Crystal  Case  Functional  Remark  Result
NiCl₂(ad) → NiCl(ad) + Cl(ad) on Al/Ni-terminated NiAl(110) precovered with C₂H₅ at 5.3 × 10¹⁴ cm⁻²  supercell area of 0.94 nm²  optB88-vdW//rev-vdW-DF2  the same calculation in rev-vdW-DF2 missed its lab check on clean surfaces' barriers; the layer has a lower arrangement that the search missed; the saddle has no imaginary mode on a rigid slab; counts from the reactant's rearranged layer; the top may be too high, as its layer is in a higher form than the reactant's  transition-state level on the energy profile, with the gas-phase reactant as zero -2.26 eV; TS energy shift, covered minus clean surface, gas-referenced 0.60 eV
reaction Ru(CH2CHCHCH2)(PhEt)* → Ru(cyclo[C(CH2CH2)CHCHCHCHCH])(CH2CHCHCH2)* + H* on Ru(10-15) precovered with 5.9 CO per nm²  1.69 nm² cell, PhEt: ethylbenzene  RPBE//rev-vdW-DF2  any barrier to entering the layer is left out  transition-state level on the energy profile, with the gas-phase reactant as zero 1.70 eV
reaction AlH3(N(CH3)3)* → AlH3* + N(CH3)3* on Al-terminated RuAl(100) precovered with 13.0 F per nm²  supercell area of 1.07 nm²  r2SCAN+rVV10//rev-vdW-DF2  the same calculation in rev-vdW-DF2 missed its lab check on clean surfaces' barriers; the surface itself rearranges; the layer rearranges into a higher form than its reference, and a lower one may exist; only an estimate, as no saddle converged  transition-state level on the energy profile, with the gas-phase reactant as zero -1.19 eV; TS energy shift, covered minus clean surface, gas-referenced 0.25 eV
N₂H₄* dissociation to 2 NH₂* on the Mo(321) surface covered with 12.6 NH per nm²  supercell area of 1.11 nm²  RPBE//rev-vdW-DF2  the barrier may be too high, as the path starts above the reactants' lowest state; any barrier to entering the layer is left out  transition-state level on the energy profile, with the gas-phase reactant as zero 0.32 eV
reaction Rh(acac)(cod)* → Rh(cyclo[CCH2CH2CHCHCH2CH2CH])(acac)* + H* on Rh(211) precovered with 7.9 O per nm²  1.78 nm² cell, acac: acetylacetonate, cod: 1,5-cyclooctadiene  rev-vdW-DF2  this method missed its lab check on clean surfaces' barriers; the surface itself rearranges; any barrier to entering the layer is left out  transition-state level on the energy profile, with the gas-phase reactant as zero -0.63 eV
the reaction Ni(EtCp)2* → Ni(cyclo[C(CHCH3)CHCHCHCH])(EtCp)* + H* on Ni/Si-terminated NiSi(111) precovered with 5.2 Cl per nm²  1.54 nm² cell  optB88-vdW//rev-vdW-DF2  the same calculation in rev-vdW-DF2 missed its lab check on clean surfaces' barriers; the layer rearranges into a higher form than its reference, and a lower one may exist; the search may have missed a lower arrangement of the layer; any barrier to entering the layer is left out  transition-state level on the energy profile, with the gas-phase reactant as zero -0.75 eV
HCOOH* → HCO* + OH* on the Ir(211) surface with 1.6 (Cp) nm⁻² preadsorbed  supercell area of 1.82 nm²  rev-vdW-DF2  this method missed its lab check on clean surfaces' barriers; any barrier to entering the layer is left out  transition-state level on the energy profile, with the gas-phase reactant as zero -0.64 eV
SiH₃N(CH₃)₂* → N(CH₃)₂* + SiH₃* on Cl-precovered, Si-terminated NbSi₂(101̄2) (9.1 Cl/nm²)  supercell area of 1.53 nm²  optB88-vdW//rev-vdW-DF2  the same calculation in rev-vdW-DF2 missed its lab check on clean surfaces' barriers; the layer has a lower arrangement that the search missed; the surface itself rearranges; the layer rearranges into a higher form than its reference, and a lower one may exist; the search may have missed a lower arrangement of the layer; may include a further rebuilding of the surface  transition-state level on the energy profile, with the gas-phase reactant as zero 0.87 eV
reaction Si₃H₈* → SiH₃SiHSiH₃* + H* on Ru/Si-terminated CsCl-type RuSi(110) precovered with 12.3 O per nm²  supercell area of 0.97 nm²  rev-vdW-DF2  this method missed its lab check on clean surfaces' barriers; the layer has a lower arrangement that the search missed; the barrier may be too high, as the path starts above the reactants' lowest state; the surface itself rearranges; counts from the reactant's rearranged layer; the top may be too high, as its layer is in a higher form than the reactant's; the search may have missed a lower arrangement of the layer; may include a further rebuilding of the surface; a lower path, on which other bonds change too, may exist; any barrier to entering the layer is left out  transition-state level on the energy profile, with the gas-phase reactant as zero 0.07 eV
*SiClF₃ → *SiClF₂ + *F on the Co/Si-terminated CoSi₂(110) facet  -  RPBE//rev-vdW-DF2  DFT didn't follow the whole path  transition-state level on the energy profile, with the gas-phase reactant as zero 1.44 eV
the reaction Si3H8* → SiH3SiHSiH3* + H* on Si-terminated IrSi(011) (axes b < a < c) precovered with 8.9 Cl per nm²  1.57 nm² cell  optB88-vdW//rev-vdW-DF2  the same calculation in rev-vdW-DF2 missed its lab check on clean surfaces' barriers; any barrier to entering the layer is left out  transition-state level on the energy profile, with the gas-phase reactant as zero 0.22 eV
formation of AlI₂* and I* from AlI₃* on the Al/Ir-terminated IrAl(110) slab at an initial coverage of 15.6 Ir* per nm²  supercell area of 1.02 nm²  r2SCAN+rVV10//rev-vdW-DF2  the same calculation in rev-vdW-DF2 missed its lab check on clean surfaces' barriers  transition-state level on the energy profile, with the gas-phase reactant as zero -3.85 eV